Calculated properties

Rb3Ag3Bi2 (R-3m) was studied in r2SCAN+rVV10, where its E_f equals -0.30 eV atom⁻¹.
Within r2SCAN meta-GGA, the (11-3) facet of HfMo2Nb6 (C2/m) is found to have a work function of 4.52 eV.
LaRu2Si2 (I4/mmm) (without spin polarization) was studied in r2SCAN meta-GGA, where its modulus of rigidity (G) equals 79.3 GPa and its Young modulus equals 197 GPa.
Within r2SCAN+rVV10, Ti4Al3 (P6/mmm) is found to have an E_f of -0.40 eV atom⁻¹.
Within r2SCAN meta-GGA, MgO5Sn2 (Cmcm) is found to have a crystallographic density D_x of 5.46 g/cm³, a signed distance to the hull of all other phases (positive above) of 57 meV per atom and a cohesive energy E_c of 4.90 eV atom⁻¹.
Within r2SCAN meta-GGA, the (112) facet of Ga4ScTi2 (I4/mmm) is found to have an E_surf of 1.47 J m⁻².
The (110) surface of LaIr2Ga3 (Cmcm) was studied in r2SCAN meta-GGA, where its work function equals 3.51 eV.
NaLa2OsO6 (P21/c) was studied in r2SCAN meta-GGA, where its largest altermagnetic splitting between spin-up and spin-down bands equals 0.06 eV, its mean altermagnetic spin-splitting energy ⟨ΔE⟩ equals 0.012 eV and its E(lowest non-altermagnetic order) − E(lowest altermagnetic order) equals -0.9 meV per magnetic atom.
LaZrTa3O11 (C2) was studied in derived from G0W0@HSE06, where its G₀W₀ quasiparticle gap opening relative to HSE06 equals 0.78 eV.
Within r2SCAN+U+rVV10, H2O3V (C2/c) is found to have an atomic volume of 8.3 A^3/atom.
NiO6TeTi (R3) was studied in r2SCAN+U, where its compression modulus equals 149 GPa.
Within r2SCAN+U, CoCu2O5Si (C2/c) is found to have a max. atomic moment of 2.59 μ_B, a saturation magnetic polarisation J_s of 0.00 T and an energy advantage of parallel spin alignment over the best alternative arrangement of -22 meV per magnetic atom.